DFT results

- Na2CuF4 in P21/c, (010) surface, 9.2 Å film: DFT-LDA electron affinity 4.8 eV
- neodymium oxysulfide(10-11) surface in P-3m1, no. 164, 9.0 Å slab: GGA-PBEsol electron affinity 1.5 eV
- ordered Ga<sub>0.75</sub>Al<sub>0.25</sub>As(11-20) surface in P3m1, no. 156, 8.0 Å slab: r2SCAN meta-GGA electron affinity 3.8 eV
- Cd<sub>2</sub>OSe(100) surface in Cmc2<sub>1</sub>, no. 36, 7.5 Å slab: GGA-PBEsol electron affinity 4.7 eV
- silver nitrate(001) surface in P2<sub>1</sub>2<sub>1</sub>2, no. 18, 20.4 Å slab: r2SCAN meta-GGA electron affinity 4.2 eV
- In<sub>2</sub>AlNP<sub>2</sub>(010) surface in Imm2, no. 44, 3.9 Å slab: HLE16 electron affinity 4.5 eV
- Hf<sub>2</sub>Sn<sub>2</sub>PtSe<sub>10</sub> in Cm, no. 8, atomically thin sheet, 2-layer: HISS+SOC electron affinity 4.8 eV
- CaZnGe in P63/mmc, (11-20) surface, 4.2 Å film: r2SCAN meta-GGA electron affinity 3.2 eV
- Fe<sub>2</sub>PVO<sub>7</sub>, thin film exposing the (010) face, ~8 Å thick ({11-20} of the parent hexagonal lattice), outermost O replaced by S: r2SCAN meta-GGA electron affinity 5.4 eV
- scheelite-type BaMoO4 in I41/a, (001) surface, 9.5 Å film: HISS electron affinity 2.3 eV
- magnesium sesquicarbide(100) surface in Pnnm, no. 58, 10.5 Å slab: GGA-PBEsol electron affinity 3.5 eV
- SrAl<sub>2</sub>Te<sub>4</sub>(100) surface in P4/nbm, no. 125, 12.3 Å slab: DFT-LDA electron affinity 3.8 eV
- Sc<sub>2</sub>Ge<sub>2</sub>Te<sub>5</sub>(010) surface in Cm, no. 8, 5.8 Å slab: GGA-PBEsol electron affinity 3.8 eV
- barium cobaltite(100) surface in Cmcm, no. 63, 11.4 Å slab: HSE06 hybrid DFT electron affinity 3.9 eV
- ordered AlP<sub>0.4</sub>As<sub>0.2</sub>Sb<sub>0.4</sub>(100) surface in Imm2, no. 44, 8.2 Å slab: GGA-PBEsol electron affinity 4.3 eV
- Cd<sub>2</sub>ZnSeTe<sub>2</sub>(100) surface in I-4m2, no. 119, 4.4 Å slab: TASK electron affinity 2.6 eV
- BiNbO4 in Cmc21, (110) surface, 7.6 Å film: MS2 electron affinity 4.2 eV
- SrCa<sub>5</sub>Se<sub>6</sub>(010) surface in C2/m, no. 12, 18.9 Å slab: HSE06 hybrid DFT electron affinity 2.3 eV
- MgCd2STe2 in P3m1, (11-20) surface, 8.8 Å film: r2SCAN+D4 electron affinity 3.8 eV
- ordered Sn<sub>0.4</sub>Ge<sub>0.6</sub>Se<sub>0.2</sub>Te<sub>0.8</sub>(11-20) surface in R3m, no. 160, 6.4 Å slab: GGA-PBEsol electron affinity 4.3 eV
- BeCd<sub>2</sub>SeTe<sub>2</sub>(010) surface in Imm2, no. 44, 8.5 Å slab: r2SCAN+D3(BJ) electron affinity 3.6 eV
- K2CdSnS4 in C2, (100) surface, 14.2 Å film: r2SCAN meta-GGA electron affinity 3.7 eV
- PbClBr(110) surface in Pnma, no. 62, 5.9 Å slab: SOGGA electron affinity 3.3 eV
- RbBrF2 in R-3m, (11-20) surface, 4.6 Å film: HSE12s electron affinity 2.3 eV
- Pt<sub>3</sub>NiO<sub>8</sub> in R-3m, no. 166, atomically thin sheet, layer number N = 1: rVV10 electron affinity 6.6 eV
- CsSrSbBr<sub>6</sub>(11-20) surface in P312, no. 149, 3.8 Å slab: vdW-DF2 (remark: doubtful: the cells may differ in a second way, such as a distortion that only some of them made, so their differences needn't come from the stated change) electron affinity 4.3 eV
- Ga2Al3P3Sb2 in Imm2, (010) surface, 10.1 Å film: TASK electron affinity 4.1 eV
- CdGePAs(010) surface in Cc, no. 9, 12.4 Å slab: DFT-LDA electron affinity 4.6 eV
- CdGa4Bi4S in R3m, (010) surface, 4.4 Å film: r2SCAN+D4 electron affinity 3.6 eV
- Hf3TiS8 in R-3m, sheet, 3 layers: r2SCAN+SOC electron affinity 5.6 eV
- Hf3N4 in R-3m, (11-20) surface, 8.5 Å film: HSE12 electron affinity 1.9 eV
- Rb<sub>2</sub>LiAlH<sub>6</sub>(110) surface in Fm-3m, no. 225, 11.3 Å slab: PBEsol+D3(BJ) electron affinity 2.1 eV